Crystal, Symmetry, System, Method, Remark, ΔEf [eV]
Al3B2As5, I-4m2, "neutral B vacancy, 50-atom cell, from the pure elements", DFT (r2SCAN), -, 1.6
Ti7MoCN3, Cm, "neutral Ti vacancy (site 6 of 7), 36-atom cell, from the pure elements", hybrid DFT (HSE06), doubtful: it includes the strain energy of another functional's geometry, 4.4
Ta4CuTe4Se4, I-4m2, "neutral Cu interstitial, 26-atom cell, from the pure elements", BEEF-vdW, doubtful: it includes the strain energy of another functional's geometry, 0.5
CaPd6Y, "P-6m2, No. 187", "neutral Ca interstitial, 24-atom cell, from the pure elements", SOGGA, doubtful: it includes the strain energy of another functional's geometry, 2.1
InPt9Ti2, "P4/mmm, No. 123", "neutral vacancy on the Pt sublattice (site 2 of 4), 24-atom cell, from the pure elements", hybrid DFT (HSE06), doubtful: it includes the strain energy of another functional's geometry, 2.3
MnGa2SbO8, Cmmm, "neutral O vacancy (next to 1 Ga, 1 Mn and 1 Sb), 24-atom cell, from the pure elements", DFT (r2SCAN), doubtful, 1.0
CaO4W, "P2/c, No. 13", "neutral vacancy on the W sublattice, 24-atom cell, from the pure elements", DFT (r2SCAN), -, 13.5
AuCuSn2, P-3m1, "neutral Au vacancy (next to 2 Au and 6 Sn), 36-atom cell, from the pure elements", DFT (r2SCAN), -, 0.5
NbS2Se2Sn, "P-3m1, No. 164", "neutral vacancy on the Se sublattice, 24-atom cell, from the pure elements", DFT (LDA), doubtful: it includes the strain energy of another functional's geometry, 2.5
Po3Rb2, "Cc, No. 9", "neutral vacancy on the Po sublattice (site 1 of 3), 30-atom cell, Rb-rich", hybrid DFT (HSE06), doubtful: it includes the strain energy of another functional's geometry, -0.3
AsB6P5, "Cm, No. 8", "neutral As interstitial, 24-atom cell, from the pure elements", hybrid DFT (HSE06), doubtful: it includes the strain energy of another functional's geometry, 9.0
Ca2IrPt3Si4, P-4m2, "neutral Ca vacancy, 30-atom cell, from the pure elements", SevenNet-l3i5 (machine-learned potential), -, 2.9
InNi6Sb, "P-6m2, No. 187", "neutral vacancy on the Ni sublattice (site 1 of 2), 24-atom cell, from the pure elements", DFT (r2SCAN), -, 0.7
HfV4Zr, "F-43m, No. 216", "neutral vacancy on the vanadium sublattice, 24-atom cell, from the pure elements", r2SCAN+SOC, -, 1.9
Al2Ga2InN5, "Imm2, No. 44", "neutral In antisite on the Al site, 30-atom cell, from the pure elements", r2SCAN+rVV10, -, 3.5
AuO2Sr, "C2/m, No. 12", "neutral vacancy on the Sr sublattice, 24-atom cell, from the pure elements", hybrid DFT (HSE06), doubtful: it includes the strain energy of another functional's geometry, 8.9
In4P2AsSb, Cm, "neutral Cu interstitial, 32-atom cell, from the pure elements", DFT (LDA), doubtful: it includes the strain energy of another functional's geometry, 1.3
In2Ga3N5, Cm, "neutral In-on-Ga antisite (site 3 of 3), 30-atom cell, from the pure elements", MACE-MPA-0 (machine-learned potential), -, 1.0
CoFe, P4mm, "neutral Co-on-Fe antisite (site 2 of 4), 32-atom cell, Co-rich", DFT (r2SCAN), -, 0.2
Au2InSr, "P63/mmc, No. 194", "neutral H interstitial defect, 32-atom cell, from the pure elements", r2SCAN+SOC, doubtful: it includes the strain energy of another functional's geometry, -0.2
MoV5, "P-3m1, No. 164", "neutral vacancy on the Mo sublattice, 36-atom cell, V-rich", hybrid DFT (HSE06), doubtful: it includes the strain energy of another functional's geometry, 3.1
Nb12Al3Sn, Pmmm, "neutral Nb vacancy (site 3 of 5), 32-atom cell, from the pure elements", OFR2, doubtful: it includes the strain energy of another functional's geometry, 2.5
Ni2P2U, "I4/mmm, No. 139", "neutral vacancy on the P sublattice, 25-atom cell, from the pure elements", DFT (r2SCAN), doubtful: it includes the strain energy of another functional's geometry, 1.7
InMn2Pd4Sn, "R-3m, No. 166", "neutral vacancy on the In sublattice, 32-atom cell, from the pure elements", DFT (r2SCAN), doubtful: it includes the strain energy of another functional's geometry, 2.1